| crystal | system | method | remark | result |
|---|---|---|---|---|
| near-interface Ge dangling bond with three O back-bonds at GeO2/Ge(001) | 3.7 Å into the amorphous GeO2 from interface 2, total charge 0, reaction: Ge• + H2O → Ge-OH + H | RPBE | one path at one site in one model; the released atom ends up bonded, not free; not checked against measurements | Ea,rev 1.56 eV |
| OH-terminated α-cristobalite SiO2(101) with 4.9 OH nm⁻² as single silanols | reaction O-H* + BCl3 + MeNH2 → O-BCl2* + MeNH2·HCl (first ligand exchange), in-plane supercell area of 1.63 nm² | HSE06-D3(BJ)//r2SCAN+rVV10 | r2SCAN+rVV10 missed its lab check on barriers; a barrierless path may exist; a higher saddle may lie on the way; the saddle covers only a later part of the step; the saddle covers only part of the step | ΔE‡_rev (adsorbed products → TS) 0.13 eV |
| Si(111) terminated with one F per outermost Si atom | etch step (*Si)3SiF + NF3(g) → (*Si)2SiF2 + *Si(NF2) (NF3 breaking the Si-Si back bond), surface area of 1.15 nm² per cell | r2SCAN+rVV10 | this method missed its lab check on barriers; a lower path may exist; a structure isn't fully relaxed; its electronic state is in doubt; the path was followed in a higher electronic state; the saddle covers only part of the step | ETS − E_intermediate for the reverse step 1.52 eV |
| chlorine-passivated Ge(100)-2×1 surface with one chlorine atom on each dimer atom | etch step (*Ge)2GeCl2 + H2O(g) → (*Ge)GeCl2(OH) + *GeH (H2O breaking the Ge-Ge back bond; once the site has reacted with 1 Cl2), simulation cell of 1.28 nm² | HSE06-D3(BJ)//r2SCAN+rVV10 | r2SCAN+rVV10 missed its lab check on barriers; a higher saddle may lie on the way; includes the strain of a crowded layer; the saddle covers only a later part of the step; the saddle covers only part of the step | Ea,rev 0.71 eV |